{"compound": "SiS2-type beryllium bromide", "system": "Se incorporated on the Br sublattice (Se(Br)), 5% Se-doped", "method": "PBEsol+D3", "net spin moment of the cell [μB]": 1, "largest spin moment on one atom [μB]": 0.348}
{"compound": "Na₃LuCl₆(10-10) surface", "space_group": "R-3", "system": "8.1 Å thick film", "method": "BLYP+D3", "electron affinity [eV]": 1.83}